rhombohedral Mn2Sr3As2Te2 (space group R-3m) / r2SCAN / total magnetic moment per atom 0.00 μ_B/atom
PdBi2 (space group I4/mmm) / PBE / total magnetic moment per atom 0.00 μ_B/atom
orthorhombic MgTl2Br4 (space group Cmmm) / r2SCAN+rVV10 / total magnetic moment per atom 0.00 μ_B/atom
WOs (space group Pmma) / PBE / total magnetic moment per atom 0.00 μ_B/atom
orthorhombic SiP2 (space group Pnma) / r2SCAN+rVV10 / total magnetic moment per atom 0.00 μ_B/atom
monoclinic V3ScNaO5 (space group P2/m) / r2SCAN+U / total magnetic moment per atom 0.00 μ_B/atom
tetragonal UAgF6 (space group P42/m) / PBEsol / total magnetic moment per atom 0.00 μ_B/atom
tetragonal NiY (space group I41/amd) / r2SCAN / total magnetic moment per atom 0.00 μ_B/atom
tetragonal AlAu2Lu2 (space group P4/mbm) / r2SCAN / total magnetic moment per atom 0.00 μ_B/atom
hexagonal Au2RhHo6 (space group P-62m) / r2SCAN (remark: 4f moments left out) / total magnetic moment per atom 0.00 μ_B/atom
monoclinic In2Mg2Te5 (space group C2) / PBE / total magnetic moment per atom 0.00 μ_B/atom
hexagonal ordered W0.5Mo0.5Te2 (space group P-6m2) / r2SCAN+rVV10 / total magnetic moment per atom 0.00 μ_B/atom
tetragonal BeBaO2 (space group I4/mcm) / r2SCAN+rVV10 / total magnetic moment per atom 0.00 μ_B/atom
orthorhombic RhNi2B (space group Cmcm) / r2SCAN (remark: the magnetic order is undecided) / total magnetic moment per atom 0.14 μ_B/atom
tetragonal Be4Na2SiP2 (space group I4/mmm) / r2SCAN+rVV10 / total magnetic moment per atom 0.00 μ_B/atom
triclinic RhTe8 (space group P-1) / r2SCAN+rVV10 / total magnetic moment per atom 0.00 μ_B/atom
L11 CuPt (space group R-3m) / PBE / total magnetic moment per atom 0.00 μ_B/atom
orthorhombic Cs7Co2O10 (space group Fmmm) / r2SCAN+U / total magnetic moment per atom 0.58 μ_B/atom
triclinic C3H3S2I (space group P-1) / r2SCAN+D4 / total magnetic moment per atom 0.00 μ_B/atom
monoclinic CuGdAs2 (space group P21/m) / r2SCAN / total magnetic moment per atom 0.00 μ_B/atom
MgTe (space group F-43m) / HSEsol / total magnetic moment per atom 0.00 μ_B/atom
orthorhombic InAgS2 / PBE / total magnetic moment per atom 0.00 μ_B/atom
hexagonal ZrTe (space group P-6m2) / r2SCAN+rVV10 / total magnetic moment per atom 0.00 μ_B/atom
triclinic Mn2Rb3Ge2O8 (space group P1) / PBE / total magnetic moment per atom 0.00 μ_B/atom